{"compound": "orthorhombic Ta₂PtPd", "space_group": "Cmmm", "system": "biaxially strained by +1.5% in the (001) plane", "method": "BEEF-vdW", "remark": "doubtful", "E(ε) − E(0) [meV per atom]": 10.00}
{"compound": "orthorhombic ordered Cd₀.₂₅Zn₀.₇₅Se₀.₇₅Te₀.₂₅", "space_group": "Pmm2", "system": "uniaxial [010] strain of +1.2%", "method": "r2SCAN-L", "E(ε) − E(0) [meV per atom]": 0.729, "uniaxial stress (tension positive) [GPa]": 0.711}
{"compound": "tetragonal cadmium silicon phosphide", "space_group": "I4̄2d", "system": "uniaxial [110] strain of +2.4%", "method": "DFT (PBEsol)", "E(ε) − E(0) [meV per atom]": 3.706, "uniaxial stress (tension positive) [GPa]": 2.336}
{"compound": "tetragonal BaYF₅", "space_group": "P4/mmm", "system": "biaxially strained by -2.25% in the (001) plane", "method": "r2SCAN+D3(BJ)", "E(ε) − E(0) [meV per atom]": 9.659, "⟨σ_∥⟩ (tension positive) [GPa]": -5.120}
{"compound": "γ′-trinickel aluminide", "system": "biaxially strained by +1.6% in the (001) plane", "method": "EAM (force field)", "E(ε) − E(0) [meV per atom]": 1.844, "⟨σ_∥⟩ (tension positive) [GPa]": 0.744}
{"compound": "hexagonal zinc telluride", "space_group": "P6₄22", "system": "uniaxial [0001] strain of +1.5%", "method": "Stillinger-Weber (force field)", "remark": "doubtful: it relaxed to a cell whose proportions differ from the given one's by over 8%", "E(ε) − E(0) [meV per atom]": 1.094, "uniaxial stress (tension positive) [GPa]": 0.943}
{"compound": "rhombohedral InAlO₃", "space_group": "R3m", "system": "-3.6% equibiaxial strain in (112̄0), other strain components zero", "method": "SevenNet-0+D3(BJ) (machine-learned potential)", "E(ε) − E(0) [meV per atom]": 40.94, "⟨σ_∥⟩ (tension positive) [GPa]": -17.85}
{"compound": "zincblende magnesium selenide", "system": "biaxially strained by +1.2% in the (001) plane", "method": "DFT (r2SCAN)", "E(ε) − E(0) [meV per atom]": 1.064, "⟨σ_∥⟩ (tension positive) [GPa]": 0.545}
{"compound": "trigonal Os₃As₂", "space_group": "P3̄m1", "system": "sheared by +4.5% between the [0001] and [112̄0] axes", "method": "PET-OMat-S (machine-learned potential)", "E(ε) − E(0) [meV per atom]": 6.804, "shear stress [GPa]": 3.075}
{"compound": "pyrite-type zinc peroxide", "system": "biaxially strained by +0.5% in the (110) plane", "method": "DFT (r2SCAN)", "E(ε) − E(0) [meV per atom]": 0.410, "⟨σ_∥⟩ (tension positive) [GPa]": 1.358}
{"compound": "tetragonal La₂Mn₂O₃Te₂", "space_group": "I4/mmm", "system": "biaxially strained by -1.6% in the (100) plane", "method": "DFT (PBEsol)", "E(ε) − E(0) [meV per atom]": 3.930, "⟨σ_∥⟩ (tension positive) [GPa]": -2.161}
{"compound": "BaSr5Si2O10", "space_group": "Fmm2", "system": "-3.6% biaxial strain in the (001) plane, other dimensions held", "method": "rigid-ion Morse (force field)", "E(ε) − E(0) [meV per atom]": 20.91, "⟨σ_∥⟩ (tension positive) [GPa]": -6.323}
{"compound": "HgZn5S4Te2", "space_group": "R3", "system": "+1.5% shear strain between [11-20] and [0001]", "method": "PET-OMAD-S (machine-learned potential)", "E(ε) − E(0) [meV per atom]": 0.335, "shear stress [GPa]": 0.316}
{"compound": "SiO2", "space_group": "C2", "system": "-0.8% biaxial strain in the (010) plane", "method": "Tersoff (force field)", "E(ε) − E(0) [meV per atom]": 0.779, "⟨σ_∥⟩ (tension positive) [GPa]": -0.966}
{"compound": "trigonal ScInAlN₃", "space_group": "P3m1", "system": "uniaxial [11̄00] strain of -0.75%", "method": "DFT-LDA", "E(ε) − E(0) [meV per atom]": 0.682, "uniaxial stress (tension positive) [GPa]": -2.795}
{"compound": "cubic magnesium peroxide", "system": "biaxially strained by -1% in the (001) plane", "method": "MACE-MPA-0 (machine-learned potential)", "E(ε) − E(0) [meV per atom]": 1.288, "⟨σ_∥⟩ (tension positive) [GPa]": -2.113}
{"compound": "rhombohedral ordered In₀.₂Al₀.₈P₀.₈As₀.₂", "space_group": "R3m", "system": "uniaxial [11̄00] strain of -2%", "method": "DFT (r2SCAN)", "E(ε) − E(0) [meV per atom]": 3.369, "uniaxial stress (tension positive) [GPa]": -2.432}
{"compound": "trigonal V₅Mo", "space_group": "P3̄m1", "system": "biaxially strained by +1.2% in the (0001) plane", "method": "PET-OMAD-S (machine-learned potential)", "E(ε) − E(0) [meV per atom]": 1.062, "⟨σ_∥⟩ (tension positive) [GPa]": 1.097}
{"compound": "tetragonal ordered HgS₀.₅Te₀.₅", "space_group": "P4̄m2", "system": "biaxially strained by +3% in the (001) plane", "method": "PBEsol+D3(BJ)", "E(ε) − E(0) [meV per atom]": 5.524, "⟨σ_∥⟩ (tension positive) [GPa]": 1.027}
{"compound": "monoclinic ordered Ba₀.₂₅Sr₀.₅Ca₀.₂₅Te", "space_group": "P2/m", "system": "biaxially strained by +0.5% in the (100) plane", "method": "DFT (r2SCAN)", "E(ε) − E(0) [meV per atom]": 0.345, "⟨σ_∥⟩ (tension positive) [GPa]": 0.289}
{"compound": "cubic MgZrIrCo", "space_group": "F4̄3m", "system": "+3% equibiaxial strain in (110), other strain components zero", "method": "MACE-MPA-0 (machine-learned potential)", "E(ε) − E(0) [meV per atom]": 26.25, "⟨σ_∥⟩ (tension positive) [GPa]": 8.098}
{"compound": "hexagonal Al₃PAs₂", "space_group": "P6₃mc", "system": "uniaxial [11̄00] strain of -2%", "method": "GFN1-xTB (tight binding)", "E(ε) − E(0) [meV per atom]": 2.300, "uniaxial stress (tension positive) [GPa]": -1.686}
{"compound": "tetragonal ZnPbP₂", "space_group": "I4̄2d", "system": "biaxially strained by +3% in the (001) plane", "method": "r2SCAN+rVV10", "E(ε) − E(0) [meV per atom]": 12.12, "⟨σ_∥⟩ (tension positive) [GPa]": 2.636}
{"compound": "GeSiO4", "space_group": "Cmmm", "system": "+4.5% shear strain between [001] and [100]", "method": "rigid-ion Morse (force field)", "E(ε) − E(0) [meV per atom]": 12.05, "shear stress [GPa]": 9.688}
{"compound": "cubic VFeSb", "space_group": "F4̄3m", "system": "uniaxial [001] strain of +1.5%", "method": "WC", "E(ε) − E(0) [meV per atom]": 2.506, "uniaxial stress (tension positive) [GPa]": 3.497}
{"compound": "r-BN", "space_group": "R3m", "system": "+3% uniaxial strain along [11-20]", "method": "GFN1-xTB (tight binding)", "E(ε) − E(0) [meV per atom]": 18.97, "uniaxial stress (tension positive) [GPa]": 21.53}
{"compound": "AlB3N4", "space_group": "P-43m", "system": "-1% uniaxial strain along [110]", "method": "PET-OMAD-S+D3(BJ) (machine-learned potential)", "E(ε) − E(0) [meV per atom]": 1.273, "uniaxial stress (tension positive) [GPa]": -6.105}
{"compound": "gahnite (zinc aluminate)", "system": "uniaxial [111] strain of -1.5%", "method": "rigid-ion Morse (force field)", "E(ε) − E(0) [meV per atom]": 2.119, "uniaxial stress (tension positive) [GPa]": -4.809}
{"compound": "rhombohedral Sc₅Al₂N₇", "space_group": "R3̄m", "system": "biaxially strained by +1.5% in the (0001) plane", "method": "DFT (r2SCAN)", "E(ε) − E(0) [meV per atom]": 7.812, "⟨σ_∥⟩ (tension positive) [GPa]": 7.751}
{"compound": "tetragonal AcZn₂VN₄", "space_group": "I4̄2m", "system": "uniaxial [001] strain of -2%", "method": "DFT (PBEsol)", "E(ε) − E(0) [meV per atom]": 1.480, "uniaxial stress (tension positive) [GPa]": -1.899}
{"compound": "cubic ZrRhBi", "space_group": "F4̄3m", "system": "biaxially strained by +1% in the (001) plane", "method": "SCAN", "E(ε) − E(0) [meV per atom]": 3.379, "⟨σ_∥⟩ (tension positive) [GPa]": 2.421}
{"compound": "monoclinic sulphur trioxide", "space_group": "P2₁/c", "system": "+2.25% equibiaxial strain in (001), other strain components zero", "method": "r2SCAN+D3(BJ)", "E(ε) − E(0) [meV per atom]": 2.022, "⟨σ_∥⟩ (tension positive) [GPa]": 1.053}